DFT results

A neutral H interstitial in Al2PAs [P1] (32-atom cell, from the pure elements) was studied in r2SCAN, where its formation energy E_f equals 2.2 eV.